Calculations on Ca2MgSbAs [Cmc21] with r2SCAN+rVV10 yield an effective electron mass in the a direction of 0.15 m₀, an electron effective mass along the c axis of 1.0 m₀ and an electron effective mass along the b axis of 1.1 m₀.